crystal; symmetry; functional; resistivity × MFP, worst axis [×10⁻¹⁶ Ω m²]; current spin polarization [%]
Hf4Co5Zn intermetallic; P4/mmm; r²SCAN; 51.4; 45